Q: What does r²SCAN+SOC give for Ti3W5 in C2/m?
A: The near-Fermi-level density of states (DOS, window half-width ≈ 0.4 eV) is 0.920 states/eV per atom.

Q: What does rVV10 give for Mg_Ti in ordered Zr0.5Ti0.5Te2 in P2/m, #10 (1/4 substitution)?
A: The near-Fermi-level density of states (DOS, window half-width ≈ 0.4 eV) is 0.393 states/eV per atom.

Task: estimate the r²SCAN+D3(BJ) result for Ni3Ti-type Pt3Ti.
Answer: near-Fermi-level density of states (DOS, window half-width ≈ 0.4 eV) 0.506 states/eV per atom

Task: estimate the r²SCAN+SOC result for Ti5Nb3C2N6 in Pm.
Answer: near-Fermi-level density of states (DOS, window half-width ≈ 0.4 eV) 0.384 states/eV per atom

Task: estimate the r²SCAN+SOC result for Cd_Ca in Cu2CaSr2 in P4/mbm, #127 (1/6 substitution).
Answer: near-Fermi-level density of states (DOS, window half-width ≈ 0.4 eV) 0.619 states/eV per atom

Q: What does DFT (PBEsol) give for Fe_Cu^0 in CuPt6Fe in Fm-3m, #225 (32-atom simulation cell) (remark: not the ground state)?
A: The near-Fermi-level density of states (DOS, window half-width ≈ 0.4 eV) is 0.916 states/eV per atom, the spin polarization near the Fermi level is -19.42 % and the largest atomic spin magnetic moment is 3.283 μ_B.

Task: estimate the r2SCAN meta-GGA result for Br_Se in NiY5Se4 in I4/m, #87 (1/12 substitution).
Answer: near-Fermi-level density of states (DOS, window half-width ≈ 0.4 eV) 0.552 states/eV per atom

Task: estimate the optB88-vdW result for Ga_B in Ru2Y2BSi2 in C2/m, #12 (1/4 substitution).
Answer: near-Fermi-level density of states (DOS, window half-width ≈ 0.4 eV) 0.459 states/eV per atom

Task: estimate the HSE06 hybrid DFT result for B_i^0 in In3Cu2Au3Pd in P-62m, #189 (27-atom simulation cell).
Answer: near-Fermi-level density of states (DOS, window half-width ≈ 0.4 eV) 0.234 states/eV per atom

Task: estimate the DFT (PBEsol) result for SrY2Ag2Al7 in C2/m.
Answer: near-Fermi-level density of states (DOS, window half-width ≈ 0.4 eV) 0.415 states/eV per atom

Task: estimate the r²SCAN+SOC result for Y_La in ordered LaZn2Ga0.5Al1.5 in C222, #21 (1/6 substitution).
Answer: near-Fermi-level density of states (DOS, window half-width ≈ 0.4 eV) 0.280 states/eV per atom

Q: What does r2SCAN meta-GGA give for Pd_Pt^0 in Al4Pd3PtCa2 in P-4m2, #115 (40-atom simulation cell)?
A: The near-Fermi-level density of states (DOS, window half-width ≈ 0.4 eV) is 0.453 states/eV per atom.

Q: What does r2SCAN meta-GGA give for Ga substituting for Zn in Sr4Zn in I4/mmm (1 in 5)?
A: The near-Fermi-level density of states (DOS, window half-width ≈ 0.4 eV) is 1.020 states/eV per atom.

Q: What does DFT (PBEsol) give for ordered Sn2Cd0.5Hg0.5SeTe2 in C2, #5?
A: The near-Fermi-level density of states (DOS, window half-width ≈ 0.4 eV) is 0.343 states/eV per atom and the energy relative to the composition-weighted average of Sn2HgSeTe2 and Sn2CdSeTe2 in their Imm2 forms is 2.539 meV/atom.

Task: estimate the optB88-vdW result for W substituting for In in L12 Pt3In in Pm-3m (1 in 8).
Answer: near-Fermi-level density of states (DOS, window half-width ≈ 0.4 eV) 0.571 states/eV per atom

Task: estimate the DFT-LDA result for RhPtCa2Si2 in P2_1/m, #11.
Answer: near-Fermi-level density of states (DOS, window half-width ≈ 0.4 eV) 0.574 states/eV per atom